First-principles data

Measurements on Ge (Fd-3m) find a longitudinal speed of sound of 5.5 km/s (single crystal) and a transverse speed of sound of 3.26 km/s. Measurements on Ge (diamond cubic, Fd-3m) find a Poisson's ratio of 0.278 (125 to 375 K). Measurements on Ge (diamond, Fd-3m) find a Knoop hardness of 800 kgf/mm² (298 K). Measurements on Ge (phase not stated) find a Debye temperature of 374 K (listed as high-temperature value).
Q: What does PBEsol give for 2H-Ge (remark: doubtful)?
A: The elastic modulus C44 is 38.66 GPa, the νH is 0.208, the Vickers hardness HV from an empirical formula is 7.287 GPa, the longitudinal wave velocity of the polycrystalline aggregate is 4.975 km/s, the S-wave velocity of the polycrystalline material is 3.019 km/s and the Debye temperature ΘD from the average sound velocity is 350.4 K.

Q: What does PBEsol give for orthorhombic PbSn2Si (#25) ([010] axis strained uniaxially by +0.75%)?
A: The volume per atom is 32 Å³/atom.